With PET-MAD-S 1.6 (machine-learned potential), we obtain for ordered Ga₀.₂Al₀.₈Sb (space group I-4m2) a lowest zone-center optical phonon frequency (negative if imaginary) of 47.13 cm^-1.
Calculations on Ta2NbW3 (space group Cmmm) with MACE-MPA-0 (machine-learned potential) yield a lowest zone-center optical phonon frequency (negative if imaginary) of 113.1 cm^-1.